formula & symmetry & functional & V/N [Å³/atom] \\
\hline
ordered AgIn$_{0.5}$Ga$_{0.5}$Te$_{2}$ & Ama2 & SevenNet-l3i5 (machine-learned potential) & 33.8 \\